{"compound": "ordered K0.5Na0.5RuO3", "space_group": "C2/c", "method": "r2SCAN meta-GGA", "remark": "not the ground state", "net magnetization [μB per atom]": 0.20}
{"compound": "Al2Mg2Se5", "space_group": "P-3m1", "system": "two-dimensional structure, 1 ML", "method": "rev-vdW-DF2", "EA [eV]": 3.79}
{"compound": "(1 0 1) Ta4HfSi3 surface", "space_group": "I4/mcm", "system": "6.8 Å thick layer", "method": "r²SCAN+SOC", "remark": "doubtful: it includes the strain energy of another functional's geometry", "surface formation energy [J m-2]": 2.11}
{"compound": "AuGa", "space_group": "P63/mmc", "system": "(11-20) surface, 7.7 Å film", "method": "GGA-PBEsol", "surface formation energy [J m-2]": 0.93}
{"compound": "NiCuAl", "space_group": "Cmcm", "system": "(010) surface, 5.9 Å film", "method": "HSE06 hybrid DFT", "remark": "doubtful", "density of states within about 0.2 eV of the Fermi energy [states/eV per atom]": 0.330}
{"compound": "In5Cu3Ni2", "space_group": "Cm", "method": "HISS", "density of states within about 0.4 eV of the Fermi energy [states/eV per atom]": 0.235}
{"compound": "(1 1 0) AuTa3 surface", "space_group": "P4/mmm", "system": "9.5 Å thick layer", "method": "r2SCAN meta-GGA", "mean nearest-neighbour (NN) spacing [Å]": 2.751, "height difference between the highest and lowest nuclei in the film [Å]": 7.279, "minimum interatomic distance [Å]": 2.685}
{"compound": "Y6Au4AlGa", "space_group": "I4/mmm", "method": "vdW-DF", "remark": "doubtful: it includes the strain energy of another functional's geometry", "enthalpy of mixing ΔH_mix from the P4/mmm end members Y3Au2Al and Y3Au2Ga [meV per atom]": 2.689}
{"compound": "Ga2MnS3Te", "space_group": "P1", "system": "neutral S monovacancy (V_S) (site 2 of 3), 35 atoms per supercell", "method": "r2SCAN meta-GGA", "cell spin magnetic moment [Bohr magnetons]": 25, "highest spin magnetic moment among all atomic sites [Bohr magnetons]": 4.395}
{"compound": "In2AgAu6", "system": "slab cut parallel to the (100) plane, around 9 angstroms thick, outermost indium swapped out for copper", "method": "HSEsol", "electron work function [eV]": 4.79}
{"compound": "La3Sb", "space_group": "Pm-3m", "system": "neutral interstitial Sb (Sb_i), 32 atoms per supercell", "method": "HISS", "density of states within about 0.4 eV of the Fermi energy [states/eV per atom]": 0.825}
{"compound": "Co4Mo", "space_group": "C2/m", "method": "r2SCAN meta-GGA", "volume [Å³/atom]": 11.6}
{"compound": "K2TeI3Br", "space_group": "Fmm2", "method": "HSE06 hybrid DFT", "E_f [eV per atom]": -1.09}
{"compound": "GaAl2Li3O6", "space_group": "Cm", "method": "GW (G0W0@HSE06)", "computed band-gap energy [eV]": 4.54}
{"compound": "(0 1 0) Pt2TaSe3Te3 surface", "space_group": "Cm", "system": "5.8 Å thick layer", "method": "GGA-PBEsol", "electron work function [eV]": 4.92}
{"compound": "PtNi4Cu4", "space_group": "I4/mmm", "system": "(100) surface, 7.6 Å film", "method": "GGA-PBEsol", "density of states within about 0.2 eV of the Fermi energy [states/eV per atom]": 1.175, "spin polarisation of the electronic states near the Fermi level [%]": -56.41, "highest spin magnetic moment among all atomic sites [Bohr magnetons]": 0.635}